Computed values

Calculations on calcium magnesium silicide (CaMgSi) in Pnma with r2SCAN yield a pressure shift rate of the highest-frequency vibrational mode of 6.0 cm-1/GPa, a mode Grüneisen parameter of the highest-frequency phonon of 1.07, a minimum of −∂ln ωi/∂ln V over modes with ωi ≥ 50 cm-1 of 0.7 and an elastic bulk modulus of 53 GPa. Calculations on electrons in Y6PdBr10 in P-1 with r2SCAN + SOC (remark: The undoped crystal's own electrons and holes change the coefficient by 10 μV/K or more up to 10¹⁹ per cm³ at 600 K and up to 10²⁰ at 900 K, and the second set's often at heavier doping and lower temperature too. Those values hang on the gap, and on giving electrons and holes the same relaxation time. r2SCAN usually makes a gap too narrow. HSE06 gives these bands a gap of 0.72 eV) yield a Seebeck coefficient α for a doping density of 1e+18/cm³ at 600 K of -322 μV K⁻¹, a Seebeck coefficient α for a doping density of 1e+19/cm³ at 600 K of -419 μV K⁻¹, a Seebeck coefficient α for a doping density of 1e+20/cm³ at 600 K of -248 μV K⁻¹ and a Seebeck coefficient α for a doping density of 1e+21/cm³ at 600 K of -83 μV K⁻¹.